Simulation summary

hexagonal La2O3 in P-3m1, Ge–vacancy defect pair (Ge_La–v_O), charge state +1, at the O site coordinated by 4 La at 2.37–2.45 Å; r2SCAN (remark: such values missed their lab check, which had only other elements); La 3d binding energy shift relative to defect-free bulk in the initial-state approximation (single atom 3.0 Å from the defect centre): 0.05 eV; initial-state E_B(defective) − E_B(pristine) for La 3d, averaged over 2 atoms 3.1 Å from the defect center: 0.16 eV; La 3d binding energy shift relative to defect-free bulk in the initial-state approximation (single atom 3.8 Å from the defect centre): 0.17 eV; initial-state ΔBE(La 3d) w.r.t. perfect crystal (one atom at r = 4.0 Å from defect center, 3rd highest value of 3 site types at this r): 0.13 eV; initial-state La 3d core-level binding-energy shift relative to the perfect crystal, averaged over 2 atoms 4.0 Å from the defect center (2nd highest value among 3 site types at that distance): 0.21 eV; initial-state ΔE_B(La 3d), defective minus perfect crystal, for a single atom 4.0 Å from the defect centre (highest signed value of 3 site types there): 0.26 eV